formula, space group, case, theory, remark, result
rhombohedral NaGe2As2, R-3m, -, r2SCAN+rVV10, -, ρ_calc 4.87 g cm⁻³; energy above the lowest-energy combination of other phases 52 meV atom⁻¹; cohesive energy per atom 3.28 eV/atom; density of states at the Fermi level 0.30 per eV per atom
monoclinic Li3ScTiV3Co5Ge5, Cm, -, r2SCAN+rVV10, -, enthalpy of formation -0.4 eV/atom
hexagonal Rb2Te2, P63/mmc, -, HSE, -, calculated E_g (direct) 1.59 eV; calculated E_g^SOC 1.31 eV
rhombohedral ScZr4Os5, R-3m, -, r²SCAN, -, enthalpy of formation -0.6 eV/atom
MgRuAlB6, Pbam, -, "r2SCAN, with independent particles", -, imaginary part of the film's refractive index at 248 nm 2.29; refractive index n of the film at 248 nm 2.52
(211) cubic LiCu3 surface, Pm-3m, -, r²SCAN, -, E_surf 1.4 J/m2
tetragonal digallium pentatelluride, I4/m, -, r2SCAN+rVV10, -, enthalpy of formation -0.3 eV/atom
triclinic Be2Si5H10, P-1, -, "r2SCAN with independent particles and HSE06's gap, where absorption reaches 1 per μm", "by direct transitions alone, 0.34 eV above the indirect gap", optical absorption edge taken at α = 1 μm⁻¹ 3.54 eV
tetragonal InGaAl2Sb4, I-4, -, r2SCAN+rVV10, -, incompressibility 54 GPa
monoclinic Pd3SnO8, P2, -, phonons at Γ and the response to a field (r2SCAN), -, ε_s (AMSET input) 16.4; effective polar optical phonon energy ħω_po 54 meV
AgGe2P3, Cmc21, "gap: HSE06, wavelength: 365, period: 100, width: 30, height: 150", "r2SCAN with the gap of HSE06, with independent particles", -, refractive index n of the film at 365 nm 3.29; imaginary part of the film's refractive index at 365 nm 2.55
tetragonal GaTiSbO6, P42nm, -, "r2SCAN+U, Reuss's bound at 300 K", -, Reuss-averaged bulk modulus at 300 K from r2SCAN with a Hubbard U correction 209.0 GPa